Calculations on a (100)-oriented CsCuF3 surface in I4/mcm (film 6.5 angstroms in thickness) with PBEsol (remark: doubtful) yield a DOS within ~0.2 eV of E_F of 0.217 states/eV per atom.

Calculations on a (110)-oriented AuCa5Pd4 surface in P4/mmm (film 9.9 angstroms in thickness) with HISS yield a DOS within ~0.2 eV of E_F of 0.315 states/eV per atom.

Calculations on a (010)-oriented PdZn5 surface in Cmmm (film 11.5 angstroms in thickness) with AM05 (remark: doubtful) yield a DOS within ~0.2 eV of E_F of 0.256 states/eV per atom.

With vdW-DF, we obtain for Ba2MgSn6 in P-3m1 (remark: doubtful) a DOS within ~0.2 eV of E_F of 0.448 states/eV per atom.

Calculations on Ir2PdY4 in R-3m with vdW-DF-C09 yield a DOS within ~0.2 eV of E_F of 0.511 states/eV per atom.

Calculations on a (11-20) film of Ge3C (about 7 Å thick ({110} on the underlying cubic axes), with Si for the outermost Ge) with r²SCAN yield a DOS within ~0.2 eV of E_F of 0.361 states/eV per atom.

With rMS-RPBEl, we obtain for Bi2Li3Nd in P-3m1 a DOS within ~0.2 eV of E_F of 0.890 states/eV per atom, a near-E_F spin polarization of 92.90 % and a largest atomic spin magnetic moment of 2.865 μ_B.

Calculations on Sr3Al2Sn4 in C2/m with PBEsol yield a DOS within ~0.2 eV of E_F of 0.152 states/eV per atom, an arithmetic mean of the Voigt and Reuss shear moduli of 23.35 GPa, a VRH-averaged elastic modulus E of 59.01 GPa, an isotropic Poisson ratio (VRH) of 0.264, an isotropic aggregate V_P of 3.777 km s⁻¹ and a speed of sound (shear waves, polycrystal) of 2.140 km s⁻¹.

Calculations on a (001)-oriented ordered Ba0.75Sr0.25 surface in Cmcm (film 13.7 angstroms in thickness) with vdW-DF-cx yield a DOS within ~0.2 eV of E_F of 0.781 states/eV per atom.

Calculations on a (001)-oriented GeTaTi surface in I4/mmm (film 14.1 angstroms in thickness) with MGGAC yield a DOS within ~0.2 eV of E_F of 0.574 states/eV per atom.

Calculations on a (100)-oriented Ge3Ru4V surface in I4/mmm (film 10.6 angstroms in thickness) with r²SCAN (remark: doubtful) yield a DOS within ~0.2 eV of E_F of 0.327 states/eV per atom.

With v2-sregTM, we obtain for a (110)-oriented TiW8 surface in I4/mmm (film 13.4 angstroms in thickness) a DOS within ~0.2 eV of E_F of 0.478 states/eV per atom.

Calculations on Al2Ga2N3P in R3m with HISS yield a DOS within ~0.2 eV of E_F of 0.038 states/eV per atom.

With LDA, we obtain for MoNb2Se6 in C2/m (remark: doubtful: the k-mesh, or the interpolation on it, may be too coarse) a DOS within ~0.2 eV of E_F of 0.329 states/eV per atom.

With r²SCAN, we obtain for a (001)-oriented Br2Cl4Tl2W surface in C2/m (film 11.4 angstroms in thickness) a DOS within ~0.2 eV of E_F of 1.214 states/eV per atom.

Calculations on a (110)-oriented AgAlCu2 surface in P4mm (film 10.9 angstroms in thickness) with r²SCAN yield a DOS within ~0.2 eV of E_F of 0.329 states/eV per atom.

With r²SCAN, we obtain for a (001) film of MgZrSn (about 8 Å thick (on the ordered crystal's own axes), with Ge for the outermost Sn) a DOS within ~0.2 eV of E_F of 0.789 states/eV per atom.

Calculations on a (101)-oriented CaLa4Y surface in P4/mmm (film 10.7 angstroms in thickness) with r2SCAN+SOC yield a DOS within ~0.2 eV of E_F of 1.478 states/eV per atom.

With vdW-DF-cx, we obtain for a (0001)-oriented MoPd3Pt3 surface in P6_3/m (film 9.0 angstroms in thickness) a DOS within ~0.2 eV of E_F of 0.946 states/eV per atom.

Calculations on a film with its surfaces parallel to the (11-20) planes of BiHfSbZr (thickness t ≈ 10 Å) with HSE06 yield a DOS within ~0.2 eV of E_F of 0.484 states/eV per atom.

With HSE06, we obtain for In3Ir2Mg3Pd in P-62m a DOS within ~0.2 eV of E_F of 0.303 states/eV per atom.

With HSE06, we obtain for a (101)-oriented HfMg2Zn3 surface in P4/mmm (film 12.0 angstroms in thickness) a DOS within ~0.2 eV of E_F of 0.435 states/eV per atom.

Calculations on a (100)-oriented Au3Pt surface in I4/mmm (film 10.3 angstroms in thickness) with r²SCAN (remark: doubtful) yield a DOS within ~0.2 eV of E_F of 0.304 states/eV per atom.

Calculations on the (110) surface of MgScCuZn in F-43m (9.0 Å film) with v2-sregTM (remark: doubtful) yield a DOS within ~0.2 eV of E_F of 0.538 states/eV per atom.

Calculations on a (001)-oriented Cu2NiTi surface in P4/nmm (film 10.4 angstroms in thickness) with TM yield a DOS within ~0.2 eV of E_F of 0.708 states/eV per atom.

Calculations on the (110) surface of LaPtAuGa2 in P4/nmm (8.7 Å film) with WC (remark: doubtful) yield a DOS within ~0.2 eV of E_F of 0.640 states/eV per atom.

With r²SCAN, we obtain for Ga4SrY in I-4m2 a DOS within ~0.2 eV of E_F of 0.524 states/eV per atom.

With r²SCAN, we obtain for a (010)-oriented orthorhombic copper germanium selenide surface in Imm2 (film 5.8 angstroms in thickness) a DOS within ~0.2 eV of E_F of 0.160 states/eV per atom.

Calculations on an atomically thin sheet of HfScTe4 in P2/m (3 ML) with HSE06+D3(BJ) yield a DOS within ~0.2 eV of E_F of 0.297 states/eV per atom.

With PBEsol, we obtain for a (110)-oriented AgCuInY surface in F-43m (film 7.1 angstroms in thickness) a DOS within ~0.2 eV of E_F of 0.657 states/eV per atom.

With PBEsol, we obtain for a (100)-oriented Cu2GaPt5 surface in Pbam (film 5.4 angstroms in thickness) a DOS within ~0.2 eV of E_F of 0.990 states/eV per atom.

Calculations on the (010) surface of NbW3Mo6 in P21/m (4.4 Å film) with r²SCAN yield a DOS within ~0.2 eV of E_F of 1.009 states/eV per atom.